Relaxed structures from a DFT study of S on C's site at the Si core of the Frank partial of vacancy type in SiC (P63mc)

They can include metastable forms and reference structures, such as a clean host or a free molecule. Learned potentials proposed many of the starting structures, and made any amorphous part.

The defect in the dipole's cell (C359SSi360), relaxed in r2SCAN:
720
Lattice="15.9459 -19.0004 0.0069 16.0182 19.0004 0.1043 0 0 12.3107" pbc="T T T"
C 21.251 -8.997 0.05
C 14.196 -6.487 0.045
Si 24.79 -8.033 0.067
C 19.48 -6.547 0.062
Si 15.983 -5.929 0.059
Si 21.235 -5.861 0.066
C 16.029 -4.06 0.087
C 21.252 -4.001 0.079
C 10.708 -3.707 0.061
Si 17.796 -3.438 0.088
Si 12.549 -3.336 0.091
C 17.867 -1.567 0.111
Si 16.13 -0.94 0.13
Si 21.352 -0.905 0.101
C 16.109 0.927 0.15
C 21.244 0.915 0.14
Si 19.531 1.526 0.136
C 8.983 2.864 0.115
C 14.288 3.411 0.142
C 19.497 3.405 0.125
Si 10.725 3.744 0.145
Si 16.029 4.045 0.129
Si 21.267 3.955 0.107
C 10.684 5.604 0.109
Si 7.114 5.747 0.064
C 21.284 5.837 0.095
C 16.009 5.935 0.105
Si 12.446 6.371 0.112
Si 17.774 6.55 0.111
C 7.125 7.654 0.064
C 12.453 8.252 0.101
C 17.769 8.461 0.113
Si 10.642 8.686 0.089
Si 21.368 8.951 0.105
Si 15.982 9.093 0.099
C 10.658 10.566 0.07
C 12.686 -1.51 0.167
Si 10.977 -0.87 0.221
Si 14.38 1.545 0.18
C 11.035 0.92 0.279
Si 9.217 1.023 0.389
Si 6.352 0.234 1.225
C 7.999 -3.316 1.407
Si 4.458 -2.299 1.426
C 4.492 -0.355 1.354
Si 0.787 0.327 1.449
C 16.786 -16.752 1.486
C 18.62 -14.2 1.525
C 13.241 -14.035 1.517
Si 15.034 -13.488 1.524
Si 20.404 -13.517 1.549
C 15.047 -11.568 1.546
C 9.741 -11.1 1.528
Si 13.292 -10.822 1.541
C 7.951 -8.389 1.507
Si 11.519 -8.147 1.541
C 6.168 -5.672 1.481
Si 7.977 -5.221 1.465
C 2.629 -2.896 1.458
C 6.347 2.285 1.48
Si 2.662 2.879 1.478
C 20.401 -11.589 1.574
Si 18.607 -10.995 1.562
C 18.598 -9.097 1.578
C 13.268 -8.928 1.555
C 23.922 -8.747 1.603
Si 16.83 -8.456 1.574
Si 22.114 -8.302 1.594
C 16.843 -6.568 1.595
C 22.116 -6.438 1.604
C 11.52 -6.264 1.555
Si 18.61 -5.935 1.603
Si 13.341 -5.831 1.586
Si 23.862 -5.702 1.605
C 18.645 -4.065 1.622
C 13.396 -3.982 1.625
C 23.843 -3.888 1.608
Si 15.183 -3.419 1.631
Si 20.398 -3.401 1.621
Si 9.819 -3.01 1.603
Si 25.485 -2.952 1.607
C 29.111 -2.93 1.596
C 20.485 -1.546 1.639
Si 24.218 -1.068 1.6
C 30.902 -0.304 1.578
C 25.293 0.465 1.564
Si 27.189 0.527 1.584
C 27.378 2.523 1.603
Si 29.189 3.025 1.604
Si 8.033 3.308 1.628
C 22.103 3.346 1.644
Si 23.892 3.777 1.612
C 8.027 5.218 1.615
C 23.942 5.64 1.616
C 18.646 5.925 1.639
Si 25.764 5.994 1.622
Si 9.77 6.098 1.641
Si 15.119 6.534 1.647
Si 20.43 6.489 1.633
C 9.792 7.981 1.628
Si 7.974 8.377 1.606
C 15.12 8.424 1.627
C 20.426 8.385 1.622
Si 24.014 8.716 1.623
Si 13.319 8.948 1.631
C 13.315 10.845 1.612
C 18.646 10.98 1.611
Si 11.5 11.311 1.608
Si 22.218 11.419 1.61
Si 16.858 11.645 1.613
C 11.493 13.222 1.6
C 16.843 13.559 1.594
Si 13.209 14.102 1.599
Si 18.638 14.188 1.589
Si 14.968 16.763 1.581
C 15.271 -1.554 1.669
Si 13.547 -0.917 1.702
Si 18.73 -0.94 1.651
C 13.558 0.927 1.73
C 18.671 0.924 1.671
Si 22.199 1.474 1.688
Si 16.949 1.553 1.682
C 11.674 3.322 1.693
C 16.891 3.439 1.665
Si 13.404 3.987 1.68
Si 18.648 4.037 1.657
C 13.368 5.842 1.65
Si 18.671 9.08 1.654
C 9.947 -1.178 1.791
Si 11.821 1.506 1.791
C 8.76 -0.069 2.037
C 7.281 -0.56 2.607
Si 7.183 -2.507 2.901
Si 3.564 0.309 2.929
C 14.048 -16.691 3.034
Si 15.873 -16.098 3.032
Si 8.858 -7.85 3.045
C 8.834 -5.949 3.021
Si 5.318 -4.939 3.012
C 5.347 -3 2.974
C 1.721 -0.322 2.974
C 3.587 2.238 3.008
Si 5.401 2.909 3.029
C 15.918 -14.172 3.058
Si 17.713 -13.555 3.068
Si 12.388 -13.299 3.06
C 17.719 -11.637 3.095
C 12.393 -11.381 3.077
Si 15.944 -10.969 3.09
Si 21.261 -10.883 3.121
Si 10.649 -10.573 3.068
C 15.936 -9.073 3.107
C 21.251 -8.997 3.127
C 10.605 -8.677 3.074
Si 14.18 -8.365 3.101
Si 19.472 -8.433 3.122
Si 24.792 -8.034 3.144
C 14.195 -6.487 3.122
C 19.48 -6.547 3.139
C 24.799 -6.167 3.144
Si 15.983 -5.929 3.136
Si 21.235 -5.861 3.144
Si 10.665 -5.571 3.094
Si 26.514 -5.248 3.145
C 10.709 -3.706 3.138
Si 22.99 -3.306 3.147
C 26.491 -3.326 3.144
Si 28.156 -2.318 3.135
C 23.15 -1.42 3.146
C 28.081 -0.27 3.124
Si 29.96 0.356 3.122
Si 24.458 1.258 3.092
C 24.716 3.098 3.143
Si 26.548 3.316 3.146
C 5.383 4.871 3.08
Si 7.113 5.747 3.142
C 7.124 7.654 3.141
C 10.661 10.566 3.146
C 21.31 10.847 3.145
C 15.973 10.983 3.149
Si 14.167 11.563 3.148
Si 19.551 11.598 3.143
C 14.147 13.498 3.137
C 19.531 13.512 3.126
Si 15.924 14.198 3.131
C 15.905 16.12 3.118
Si 17.725 16.76 3.1
C 16.029 -4.06 3.165
C 21.252 -4.001 3.157
Si 17.795 -3.438 3.165
Si 12.55 -3.336 3.168
C 17.866 -1.567 3.188
C 12.687 -1.509 3.244
Si 16.131 -0.938 3.206
Si 21.351 -0.903 3.178
C 16.11 0.93 3.225
C 21.241 0.917 3.217
Si 19.529 1.534 3.208
C 8.984 2.865 3.192
C 14.288 3.411 3.22
C 19.492 3.415 3.191
Si 10.727 3.745 3.221
Si 16.029 4.049 3.204
Si 21.264 3.959 3.181
C 26.612 5.25 3.159
C 10.686 5.605 3.186
C 21.284 5.838 3.169
C 16.009 5.931 3.184
Si 23.088 6.313 3.156
Si 12.45 6.375 3.186
Si 17.773 6.558 3.175
C 23.086 8.198 3.156
C 12.465 8.255 3.169
C 17.764 8.458 3.161
Si 10.652 8.687 3.162
Si 21.342 8.951 3.155
Si 15.986 9.083 3.163
Si 10.978 -0.869 3.299
Si 14.381 1.547 3.256
C 11.036 0.92 3.355
Si 9.217 1.024 3.466
Si 6.352 0.234 4.302
C 4.492 -0.355 4.432
Si 7.977 -5.221 4.542
C 7.999 -3.316 4.484
C 2.629 -2.896 4.534
Si 4.458 -2.299 4.503
Si 0.787 0.327 4.527
C 16.786 -16.752 4.564
C 18.62 -14.2 4.603
C 13.24 -14.035 4.596
Si 15.034 -13.488 4.602
Si 20.404 -13.517 4.627
C 15.047 -11.568 4.625
C 9.741 -11.1 4.603
Si 18.607 -10.995 4.64
Si 13.292 -10.822 4.62
C 13.268 -8.928 4.634
C 7.951 -8.389 4.583
Si 11.519 -8.147 4.619
C 11.52 -6.264 4.633
C 6.168 -5.671 4.557
C 25.292 0.465 4.641
C 6.347 2.285 4.558
Si 2.662 2.879 4.556
C 20.401 -11.589 4.652
C 18.598 -9.097 4.656
C 23.922 -8.747 4.68
Si 16.83 -8.456 4.652
Si 22.114 -8.302 4.671
C 16.843 -6.568 4.673
C 22.116 -6.438 4.681
Si 18.61 -5.935 4.68
Si 13.341 -5.831 4.663
Si 23.862 -5.702 4.682
C 18.645 -4.065 4.7
C 13.396 -3.982 4.703
C 23.843 -3.888 4.685
Si 15.183 -3.419 4.708
Si 20.398 -3.401 4.699
Si 9.819 -3.01 4.68
Si 25.485 -2.952 4.683
C 29.111 -2.93 4.674
C 15.271 -1.554 4.745
C 20.485 -1.546 4.716
Si 24.218 -1.068 4.677
Si 18.73 -0.94 4.726
C 30.902 -0.304 4.656
Si 27.189 0.527 4.662
C 18.671 0.923 4.745
C 27.378 2.523 4.681
Si 29.189 3.025 4.681
Si 8.033 3.308 4.705
C 22.103 3.346 4.719
C 16.891 3.439 4.743
Si 23.892 3.777 4.687
Si 18.648 4.037 4.725
C 8.027 5.218 4.692
C 23.941 5.64 4.691
C 13.368 5.842 4.729
C 18.646 5.925 4.714
Si 25.764 5.994 4.698
Si 9.77 6.098 4.717
Si 15.119 6.534 4.717
Si 20.43 6.489 4.703
C 9.792 7.981 4.7
Si 7.975 8.377 4.681
C 15.12 8.424 4.705
C 20.426 8.385 4.692
Si 24.014 8.716 4.69
Si 13.319 8.948 4.701
Si 18.671 9.08 4.662
C 13.315 10.845 4.689
C 18.646 10.98 4.681
Si 11.5 11.311 4.683
Si 22.219 11.419 4.677
Si 16.858 11.645 4.679
C 11.493 13.222 4.677
C 16.843 13.559 4.671
Si 13.209 14.102 4.673
Si 18.638 14.188 4.658
Si 14.968 16.763 4.657
Si 13.547 -0.917 4.779
C 13.558 0.928 4.807
Si 22.199 1.474 4.764
Si 16.949 1.553 4.759
C 11.674 3.322 4.771
Si 13.404 3.987 4.755
C 9.947 -1.178 4.868
Si 11.821 1.506 4.868
C 8.761 -0.069 5.115
C 7.282 -0.56 5.684
Si 7.184 -2.506 5.978
Si 3.564 0.308 6.006
C 14.048 -16.691 6.112
Si 15.873 -16.098 6.11
C 15.918 -14.172 6.136
Si 17.713 -13.555 6.146
Si 12.388 -13.299 6.138
Si 10.645 -10.573 6.146
Si 8.856 -7.851 6.122
C 8.833 -5.95 6.099
Si 5.323 -4.935 6.088
C 5.348 -2.998 6.051
C 1.721 -0.323 6.052
C 3.587 2.238 6.085
Si 5.401 2.909 6.106
C 17.719 -11.637 6.173
C 12.391 -11.381 6.155
Si 15.945 -10.969 6.168
Si 21.261 -10.883 6.198
C 15.936 -9.073 6.185
C 21.251 -8.997 6.205
C 10.603 -8.677 6.152
Si 14.18 -8.365 6.178
Si 19.472 -8.433 6.2
Si 24.79 -8.033 6.22
C 14.195 -6.487 6.2
C 19.48 -6.547 6.217
C 24.798 -6.166 6.221
Si 15.983 -5.929 6.214
Si 21.235 -5.861 6.221
Si 10.664 -5.571 6.171
Si 26.512 -5.247 6.221
C 16.029 -4.06 6.242
C 21.252 -4.001 6.234
C 10.708 -3.707 6.216
Si 17.796 -3.438 6.243
Si 12.549 -3.336 6.245
Si 22.991 -3.307 6.225
C 26.49 -3.325 6.221
Si 28.155 -2.316 6.211
C 23.151 -1.421 6.223
C 28.081 -0.27 6.202
Si 29.96 0.356 6.199
Si 24.457 1.259 6.169
C 24.715 3.099 6.221
Si 26.547 3.316 6.224
C 5.383 4.871 6.158
C 26.611 5.25 6.236
Si 7.114 5.747 6.219
C 21.284 5.837 6.243
Si 23.091 6.311 6.231
Si 17.774 6.55 6.239
C 7.125 7.654 6.218
C 23.096 8.196 6.228
C 12.453 8.252 6.238
C 17.769 8.461 6.209
Si 10.642 8.687 6.235
Si 21.369 8.951 6.205
Si 15.982 9.093 6.227
C 10.658 10.566 6.223
C 21.312 10.847 6.219
C 15.971 10.986 6.224
Si 14.161 11.567 6.221
Si 19.562 11.624 6.192
C 14.145 13.5 6.215
C 19.534 13.523 6.199
Si 15.923 14.199 6.206
C 15.905 16.119 6.196
Si 17.726 16.758 6.177
C 17.867 -1.567 6.266
C 12.686 -1.51 6.32
Si 16.13 -0.94 6.283
Si 21.352 -0.905 6.255
C 16.109 0.927 6.301
C 21.243 0.915 6.294
Si 14.38 1.545 6.333
Si 19.531 1.525 6.28
C 8.983 2.864 6.269
C 14.288 3.411 6.298
C 19.497 3.405 6.258
Si 10.725 3.744 6.298
Si 16.029 4.046 6.278
Si 21.267 3.955 6.255
C 10.684 5.604 6.264
C 16.009 5.935 6.263
Si 12.446 6.372 6.26
Si 10.977 -0.87 6.376
C 11.035 0.92 6.433
Si 9.217 1.023 6.544
Si 6.352 0.233 7.38
C 4.492 -0.356 7.509
Si 18.806 9.176 7.536
C 16.786 -16.752 7.642
C 6.166 -5.673 7.635
Si 7.976 -5.222 7.62
C 7.998 -3.317 7.562
C 2.629 -2.899 7.613
Si 4.458 -2.3 7.581
Si 0.787 0.327 7.604
C 6.347 2.285 7.635
Si 2.663 2.879 7.634
C 18.62 -14.2 7.681
C 13.24 -14.035 7.673
Si 15.034 -13.488 7.679
Si 20.405 -13.518 7.704
C 15.046 -11.568 7.702
C 20.402 -11.589 7.729
C 9.737 -11.099 7.683
Si 18.607 -10.995 7.718
Si 13.291 -10.822 7.697
C 18.598 -9.097 7.733
C 13.268 -8.928 7.711
Si 16.83 -8.456 7.73
C 7.949 -8.389 7.661
Si 22.114 -8.302 7.749
Si 11.518 -8.147 7.697
C 11.52 -6.264 7.711
Si 13.341 -5.831 7.741
C 30.902 -0.304 7.733
C 25.292 0.466 7.719
Si 27.188 0.528 7.74
C 18.654 11.006 7.747
Si 16.848 11.653 7.746
C 16.842 13.559 7.749
Si 13.204 14.11 7.748
Si 18.64 14.186 7.739
Si 14.968 16.763 7.735
C 23.922 -8.747 7.758
C 16.843 -6.567 7.75
C 22.116 -6.438 7.759
Si 18.611 -5.935 7.758
Si 23.862 -5.702 7.76
C 18.645 -4.065 7.778
C 13.396 -3.982 7.78
C 23.843 -3.888 7.763
Si 15.183 -3.419 7.786
Si 20.398 -3.402 7.776
Si 9.819 -3.011 7.758
Si 25.486 -2.952 7.761
C 29.11 -2.927 7.751
C 15.272 -1.555 7.823
C 20.486 -1.547 7.794
Si 24.218 -1.068 7.755
Si 18.731 -0.941 7.804
C 18.673 0.923 7.823
Si 16.947 1.543 7.835
Si 22.199 1.474 7.842
C 27.378 2.523 7.759
Si 29.189 3.025 7.759
Si 8.033 3.307 7.783
C 11.67 3.321 7.848
C 22.1 3.348 7.797
C 16.89 3.429 7.819
Si 23.891 3.778 7.766
Si 13.398 3.982 7.831
Si 18.657 3.994 7.791
C 8.027 5.218 7.77
C 23.94 5.641 7.77
C 13.364 5.84 7.807
C 18.655 5.896 7.774
Si 25.763 5.995 7.777
Si 9.769 6.098 7.795
Si 15.11 6.521 7.791
Si 20.441 6.478 7.778
C 9.792 7.982 7.779
Si 7.974 8.377 7.76
C 15.091 8.423 7.767
C 20.45 8.383 7.757
Si 24.009 8.717 7.772
Si 13.278 8.949 7.766
C 13.308 10.849 7.766
Si 11.491 11.315 7.76
Si 22.217 11.419 7.756
C 11.491 13.224 7.755
C 9.947 -1.178 7.945
Si 13.546 -0.919 7.855
C 13.556 0.924 7.883
Si 11.819 1.504 7.945
C 8.76 -0.07 8.193
C 7.281 -0.561 8.762
C 5.346 -3.002 9.129
Si 7.183 -2.508 9.056
C 1.721 -0.323 9.13
Si 3.564 0.308 9.084
C 14.048 -16.691 9.189
Si 15.873 -16.098 9.187
C 15.918 -14.172 9.214
Si 17.713 -13.555 9.223
Si 12.388 -13.298 9.216
C 12.39 -11.381 9.233
Si 15.945 -10.968 9.245
Si 10.645 -10.572 9.224
C 10.603 -8.677 9.23
Si 8.855 -7.851 9.2
C 8.833 -5.95 9.177
Si 10.664 -5.571 9.249
Si 5.32 -4.94 9.168
Si 24.457 1.259 9.248
C 3.587 2.238 9.163
Si 5.401 2.909 9.184
C 5.383 4.871 9.236
C 17.719 -11.637 9.25
Si 21.261 -10.883 9.276
C 15.937 -9.073 9.263
C 21.251 -8.997 9.283
Si 14.18 -8.365 9.256
Si 19.472 -8.433 9.278
Si 24.789 -8.033 9.299
C 14.196 -6.487 9.278
C 19.48 -6.547 9.295
C 24.798 -6.166 9.299
Si 15.983 -5.929 9.292
Si 21.235 -5.861 9.299
Si 26.511 -5.245 9.301
C 16.029 -4.06 9.32
C 21.252 -4.001 9.312
C 10.708 -3.707 9.294
Si 17.796 -3.438 9.321
Si 12.549 -3.336 9.324
Si 22.991 -3.306 9.303
C 26.49 -3.324 9.299
Si 28.155 -2.315 9.291
C 17.867 -1.567 9.344
C 23.151 -1.42 9.301
Si 21.352 -0.905 9.333
C 28.081 -0.27 9.28
Si 29.96 0.356 9.277
C 8.983 2.864 9.347
C 24.714 3.099 9.298
Si 26.547 3.317 9.301
C 19.492 3.408 9.347
Si 21.265 3.955 9.337
C 26.611 5.251 9.314
C 10.683 5.604 9.342
Si 7.113 5.747 9.297
C 21.281 5.843 9.324
C 15.987 5.898 9.34
Si 17.777 6.261 9.333
Si 23.091 6.313 9.312
Si 12.443 6.372 9.342
C 7.125 7.654 9.296
C 23.082 8.199 9.311
C 12.456 8.254 9.325
S 17.766 8.461 9.315
Si 10.641 8.687 9.317
Si 21.349 8.959 9.311
Si 15.707 9.184 9.319
C 10.657 10.567 9.302
C 21.31 10.846 9.3
C 15.952 11.016 9.305
Si 14.13 11.599 9.303
Si 19.564 11.602 9.298
C 14.138 13.514 9.293
C 19.53 13.509 9.282
Si 15.923 14.202 9.287
C 15.905 16.12 9.273
Si 17.726 16.758 9.255
C 12.687 -1.51 9.399
Si 16.13 -0.942 9.362
C 16.108 0.927 9.381
C 21.243 0.915 9.372
Si 14.374 1.534 9.412
Si 19.53 1.525 9.363
C 14.274 3.398 9.376
Si 10.725 3.743 9.377
Si 16.011 4.002 9.359
Si 10.977 -0.87 9.454
C 11.036 0.919 9.511
Si 9.217 1.023 9.622
Si 6.352 0.233 10.458
C 7.998 -3.317 10.64
C 4.492 -0.356 10.587
C 16.786 -16.752 10.719
C 7.949 -8.389 10.74
C 6.166 -5.673 10.714
Si 7.976 -5.222 10.698
C 2.629 -2.899 10.69
Si 4.458 -2.3 10.659
Si 0.787 0.327 10.682
C 6.347 2.285 10.713
Si 2.662 2.879 10.711
C 18.62 -14.2 10.758
C 13.24 -14.035 10.75
Si 15.034 -13.488 10.757
Si 20.405 -13.518 10.782
C 15.046 -11.568 10.779
C 20.402 -11.589 10.807
C 9.737 -11.099 10.759
Si 18.607 -10.995 10.795
Si 13.291 -10.822 10.775
C 18.598 -9.097 10.811
C 13.268 -8.928 10.788
C 23.922 -8.747 10.836
Si 16.83 -8.456 10.807
Si 22.114 -8.302 10.827
Si 11.518 -8.147 10.774
C 16.843 -6.567 10.828
C 22.116 -6.438 10.837
C 11.52 -6.264 10.788
Si 18.611 -5.935 10.836
Si 13.341 -5.831 10.819
Si 23.862 -5.702 10.838
C 23.843 -3.888 10.841
Si 9.819 -3.011 10.836
Si 25.486 -2.952 10.84
C 29.11 -2.927 10.83
Si 24.218 -1.068 10.833
C 30.902 -0.304 10.811
C 25.292 0.465 10.797
Si 27.188 0.528 10.818
C 27.378 2.523 10.836
Si 29.189 3.025 10.837
Si 23.891 3.778 10.844
C 8.027 5.218 10.848
C 23.939 5.641 10.848
Si 7.974 8.377 10.838
C 13.309 10.849 10.846
Si 11.491 11.315 10.842
Si 22.217 11.419 10.841
C 11.491 13.224 10.833
C 16.842 13.559 10.827
Si 13.204 14.11 10.835
Si 18.64 14.186 10.819
Si 14.968 16.763 10.814
C 18.645 -4.065 10.855
C 13.396 -3.982 10.858
Si 15.183 -3.419 10.864
Si 20.398 -3.402 10.854
C 15.271 -1.555 10.902
C 20.486 -1.547 10.872
Si 13.546 -0.919 10.936
Si 18.731 -0.941 10.884
C 18.673 0.924 10.904
Si 16.947 1.543 10.918
Si 22.199 1.474 10.92
Si 8.032 3.307 10.861
C 11.67 3.321 10.927
C 22.1 3.348 10.876
C 16.89 3.429 10.9
Si 13.399 3.982 10.915
Si 18.657 3.995 10.902
C 13.364 5.84 10.883
C 18.655 5.895 10.891
Si 25.763 5.995 10.854
Si 9.769 6.097 10.874
Si 15.11 6.521 10.884
Si 20.441 6.478 10.869
C 9.792 7.982 10.859
C 15.091 8.423 10.876
C 20.45 8.382 10.868
Si 24.009 8.717 10.851
Si 13.278 8.949 10.876
C 18.654 11.004 10.855
Si 16.848 11.653 10.857
C 9.947 -1.178 11.023
C 13.556 0.924 10.965
Si 11.819 1.504 11.024
Si 18.804 9.174 11.089
C 8.761 -0.069 11.27
C 7.282 -0.56 11.84
Si 7.184 -2.506 12.134
Si 5.323 -4.935 12.247
C 5.348 -2.998 12.207
C 1.721 -0.323 12.207
Si 3.564 0.308 12.162
C 3.587 2.238 12.241
C 14.048 -16.691 12.266
Si 15.873 -16.098 12.265
C 15.918 -14.172 12.291
Si 17.713 -13.555 12.301
Si 12.388 -13.298 12.293
C 17.719 -11.637 12.328
C 12.391 -11.381 12.31
Si 15.945 -10.969 12.323
Si 10.645 -10.573 12.301
C 15.937 -9.073 12.34
C 10.603 -8.677 12.307
Si 14.18 -8.365 12.333
Si 8.856 -7.851 12.278
C 8.833 -5.95 12.254
Si 10.664 -5.571 12.327
Si 24.457 1.259 12.325
Si 5.401 2.909 12.262
C 5.383 4.871 12.313
Si 17.726 16.758 12.334
Si 21.261 -10.883 12.354
Si 19.472 -8.433 12.355
C 24.798 -6.166 12.377
Si 26.512 -5.247 12.38
Si 22.991 -3.307 12.381
C 26.491 -3.325 12.377
Si 28.155 -2.316 12.37
C 23.151 -1.421 12.379
C 28.081 -0.27 12.358
Si 29.96 0.356 12.355
C 24.715 3.099 12.376
Si 26.547 3.317 12.379
C 26.611 5.251 12.392
Si 23.092 6.311 12.392
C 23.096 8.196 12.394
C 21.312 10.847 12.382
C 15.971 10.985 12.385
Si 14.161 11.567 12.385
Si 19.562 11.624 12.404
C 14.145 13.499 12.37
C 19.534 13.523 12.364
Si 15.923 14.199 12.368
C 15.905 16.119 12.351
